crystal & space group & case & functional & remark & result \\
\hline
rearranged OH-bearing amorphous Al$_2$O$_3$ slab with 3.6 Br atoms per nm² in place of OH & - & reaction OH(surface) + HBr(g) → Br(surface) + H2O(g), lateral cell area of 1.11 nm² & HSE06//r2SCAN+rVV10 & not checked against measurements; a rebuilt layer, which a real surface needn't reach; one patch of a glass that a learned potential made & mean reaction energy (from zero up to this coverage) -0.21 eV; mean reaction energy (from 1.8 per nm² up to this coverage) -0.09 eV \\
wurtzite BeO & P6$_3$mc & Co$_{\mathrm{Be}}$ defect & HSE06 & this method missed its lab check & highest stable charge 1 e; lowest stable charge -3 e \\
Si₂Ge≡Si• defect at a HfO$_2$/SiO$_2$ dielectric on Si$_{0.75}$Ge$_{0.25}$(001) pseudomorphic to Si & - & depth 0.5 Å in Si$_{0.75}$Ge$_{0.25}$ from interface 1, upper Si$_{0.75}$Ge$_{0.25}$(001)/SiO$_2$ interface & HISS & one site in one model; one charge is only metastable; the same calculation in HSE06 failed its lab check on Si and SiC & transition level above valence band of Si0.75Ge0.25 (+1/0) -0.05 eV \\
gaseous ClO & - & name: chlorine monoxide & ωB97M-V//ωB97X-D3(BJ) & not checked against measurements & vertical ionization energy 10.99 eV; vertical electron affinity 2.03 eV; anion vertical detachment energy 2.33 eV \\